Calculated properties

Within hybrid DFT (HSE06), Cs2ReF6 in P-3m1 is found to have a computed smallest direct gap of 4.17 eV.

CsBiO2 in C2/c was studied in hybrid DFT (HSE06), where its volume equals 25 A^3/atom.

Within r2SCAN+U, Sr2FeO5C in No. 38 is found to have a net magnetic moment μ of 0.0 μB per atom.

CrGa3Cd2O8 in No. 166 was studied in a test of r2SCAN+U's magnetic order (no splitting calculated), where its average altermagnetic splitting ⟨ΔE⟩ from HSE06 equals 0.000 eV.

AuTlCl2 in No. 67 was studied in DFT (r2SCAN), where its heat of formation equals -0.8 eV per atom.

NbKF6 in No. 163 (compare: structure) was studied in PBEsol against the same structure, where its PBEsol energy above the lower-energy polymorph reported for this attempt equals -3 meV atom⁻¹.

Na4O3H2 in No. 12 was studied in r2SCAN+rVV10, where its net magnetic moment μ equals 0.0 μB per atom.

TlOCl in No. 59 was studied in DFT (r2SCAN), where its heat of formation equals -0.8 eV per atom.